DFT results

r2SCAN+U+rVV10 run on HgMnCl6 in R-3m finished: m*_DOS (electrons) = 7.3 m_e, 300 K effective density of conduction-band states NC = 5e+20 cm^-3, gap to the next-higher conduction band in the same spin channel = 0.02 eV, hole effective mass = 3.0 m_e, hole DOS mass mdh = 6.8 m_e, Nv at 300 K = 4.5e+20 cm^-3
r2SCAN+rVV10 run on NaCaPuCl6 in P-31c finished: m*_DOS (electrons) = 24 m_e, 300 K effective density of conduction-band states NC = 3e+21 cm^-3, gap to the next-higher conduction band in the same spin channel = 0.00 eV, separation between Ec↑ and Ec↓ = 1.64 eV, hole DOS mass mdh = 26 m_e, Nv at 300 K = 3.3e+21 cm^-3
DFT-r2SCAN run on Li2NpO3 in Cmmm finished: m*_DOS (electrons) = 14 m_e, 300 K effective density of conduction-band states NC = 1.4e+21 cm^-3, gap to the next-higher conduction band in the same spin channel = 0.14 eV, hole effective mass = 11 m_e, hole DOS mass mdh = 13 m_e, Nv at 300 K = 1.1e+21 cm^-3
r2SCAN+rVV10 run on C5H9NO4 in Ibam finished: m*_DOS (electrons) = 9.9 m_e, 300 K effective density of conduction-band states NC = 7.8e+20 cm^-3, energy difference between the first and second conduction bands = 0.00 eV, hole effective mass = 11 m_e, hole DOS mass mdh = 16 m_e, Nv at 300 K = 1.5e+21 cm^-3